Calculated properties

| Formula | Case | Functional | Remark | Result |
|---|---|---|---|---|
| SiH3SiHSiH3 adsorbed on the O-precovered (12.9 nm⁻²), Si-terminated (112) surface of tetragonal WSi2 | supercell area of 1.24 nm² | r²SCAN+rVV10//rev-vdW-DF2 | the same calculation in rev-vdW-DF2 missed its lab check on clean surfaces; the surface itself rearranges; may include a further rebuilding of the surface | formation energy (against SiH4(g) and H2(g)) -0.39 eV; change in adsorption energy from the clean surface (positive if weaker) 0.76 eV |
| interface-adjacent O vacancy for o-HfO2(100) on a-Al2O3 | 4.2 Å into the amorphous Al2O3 from interface 1, at a site bonded to 3 Al, Fermi level at the VBM of orthorhombic HfO2, against O2 molecules | HSE06 | one site in one model; not checked against measurements | formation energy (charge +1) 2.95 eV; formation energy (charge 0) 6.54 eV |
| cyclo-CH2CH2CH2CH2CH2CH adsorption structure on Rh(100) | - | rev-vdW-DF2 | this method missed its lab check | formation energy (against CH4(g) and H2(g)) 3.54 eV |
| HCOO adsorbed on Ru(0001) precovered with 2.0 CH2CHCHCH2 per nm² | 1.02 nm² cell | optB88-vdW//rev-vdW-DF2 | the same calculation in rev-vdW-DF2 missed its lab check on clean surfaces | formation energy (against H2O(g), CH4(g) and H2(g)) 0.49 eV; change in adsorption energy from the clean surface (positive if weaker) -0.05 eV |